Formula  Symmetry  System  Theory  Result
geikielite (MgTiO3)  -  As(Ti) defect, substitution level 1/8  DFT (PBEsol)  energy of substitution 6.69 eV
LaScAgGa  F-43m  (110) face, 5.1 Å thick layer  DFT (PBEsol)  electronic DOS in a window of about ±0.2 eV centered on the Fermi energy 1.405 states/eV per atom